{"compound": "a-InZnO (In:Zn = 1:3)", "system": "O atom (bonded to 1 In and 2 Zn; 3.81 Å from the defect) at interstitial H (charge -1; as a hydroxyl; nearest metals Zn at 2.3 Å, Zn at 2.5 Å, Zn at 2.6 Å, In at 2.7 Å and Zn at 3.0 Å)", "method": "LAK on r2SCAN geometries", "remark": "such values missed their lab check; a learned potential made the glass; it may ionize in a larger cell; metals trap two of the electrons, and in HSE06 such forms are almost never as stable as charge +1", "quadrupole coupling C_Q of ¹⁷O [MHz]": 3.38}
{"compound": "one additional Co atom in an amorphous borosilicate network with four B atoms per 15 Si atoms", "system": "q = +1, average of the lowest-energy sites of the cells", "method": "r2SCAN", "remark": "the glass is a bond-switching model", "Bader charge of Co [e]": 0.80, "net spin moment [μB]": 2}
{"compound": "TiAlN2", "space_group": "I41/amd", "system": "Sn on Al's site, an ordered alloy", "method": "RPBE on r2SCAN geometries", "remark": "not checked against measurements", "solution energy (against bulk Sn and bulk Al) [eV]": 5.35}
{"compound": "gas-phase reaction CoHCl → Co + HCl", "method": "ωB97M(2)//PBE0-D3(BJ)", "remark": "not checked against measurements", "activation enthalpy at 298 K (one step) [kJ/mol]": 221.6}
{"compound": "rutile TiO2 with 4 Al_Ti and 2 V_O per 8-f.u. cell", "system": "most stable configuration found, fully relaxed cell, P1 symmetry, parent rutile axes a ≤ b, monodomain response at 0 K and fixed strain", "method": "LDA", "remark": "the same calculation in r2SCAN+rVV10 missed its lab check; the rutile cell is probably only metastable; undoped rutile TiO2 comes out much too soft", "mean static permittivity": 23.5, "static permittivity along a": 25.2, "static permittivity along b": 26.4, "static permittivity along c": 18.8}
{"compound": "Cl loss from BClI⁺ to give BI⁺ in the gas phase", "method": "ωB97M-V//ωB97X-D3(BJ)", "remark": "not checked against measurements", "dissociation energy at 0 K [eV]": 6.02}
{"compound": "fluorinated β-Ga2O3(010), with 11.6 F per nm²", "system": "ligand transfer F* + AlCl(CH3)2 → Cl* + AlF(CH3)2, which hands Cl to a top Ga atom (originally bonded to 3 F and 2 O; already with 1 Cl in place of as many F), 1.37 nm² cell", "method": "transition-state theory on HSE06-D3(BJ)//r2SCAN+rVV10", "remark": "r2SCAN+rVV10 missed its lab check on barriers; a higher saddle may lie on the way; the products lie above the transition state; the surface is metastable, as it has a lower form", "log10 of the rate constant of crossing the barrier in s⁻¹ (from the adsorbed state, 150 °C)": 6.5, "log10 of the rate constant of crossing the barrier in s⁻¹ (from the adsorbed state, 250 °C)": 7.7, "log10 of the rate constant of crossing the barrier in s⁻¹ (from the adsorbed state, 350 °C)": 8.5}
{"compound": "an O vacancy with added N near the interface of amorphous Al2O3 on amorphous InGaZnO4", "system": "6.4 Å into the amorphous InGaZnO4 from interface 1", "method": "HISS", "remark": "one site in one model; a metastable level in HSE06; the glass itself may hold the carrier; includes a wider rearrangement of the stack; its depth differs with its charge; the same calculation in HSE06 missed its lab check", "transition level above valence band of amorphous InGaZnO4 (+2/+1) [eV]": 3.29, "transition level above valence band of amorphous InGaZnO4 (+1/0) [eV]": 3.41}
{"compound": "single Sr atom on unsupported 1H-phase MoS2 monolayer with a pore left by removing one Mo and its full shell of six S", "system": "as adsorbed, periodic sheet model with 74 atoms", "method": "HSE06+rVV10 on r2SCAN+rVV10 geometries", "highest filled level relative to the vacuum (on the atom's side) [eV]": -5.70, "lowest empty level relative to the vacuum (on the atom's side) [eV]": -4.89}
{"compound": "layered hexagonal phase of Al0.67Sc0.33N with a lanthanum cation fraction of 8.33%, constrained to stay flat", "system": "σ = 0, single SQS configuration, Al28Sc16La4N48", "method": "r2SCAN", "remark": "not checked against measurements", "energy relative to the wurtzite phase [meV per formula unit]": 157.9}
{"compound": "electron-induced dipolar dissociation of gaseous SiF2(OH) into SiF2⁺ and OH⁻", "method": "B2GP-PLYP-D3(BJ)//ωB97X-D3(BJ)", "remark": "not checked against measurements", "thermochemical threshold energy at 0 K [eV]": 12.33}
{"compound": "4H-carborundum", "system": "defect pair of interstitial N and a N atom occupying a C lattice site, 4H polytype, charge +1, spin 1/2, on the quasi-cubic site of C, about Cs symmetry, nucleus: Si with 4 C at 1.80 to 1.88 Å, 1.8 Å from the atom with the most spin, mean of 2 alike", "method": "DD-PBE0 on HSE06 geometries", "net spin on the atom (in its Voronoi cell) [electrons]": 0.009}